First-principles data

Compound, Space group, Theory, Shear modulus μ [GPa], Young modulus [GPa], Lateral contraction ratio ν, Crystal density [g/cm^3], Bulk modulus −V(∂P/∂V) [GPa], Universal anisotropy index (5G_V/GR + KV/KR − 6)
monoclinic La4Rh2Pd5, P2/m, r2SCAN meta-GGA, 22.7, 63.1, 0.39, 8.91, 96.1, 0.73